First-principles data

Compound & Symmetry & Case & Theory & Remark & Vacancy–solute binding energy, positive for attraction [eV] \\
\hline
tetragonal Al$_3$Nb & I4/mmm & vacancy-assisted iron migration, on Al's site, paired with a vacancy of Al & r2SCAN & not checked against measurements & -0.02 \\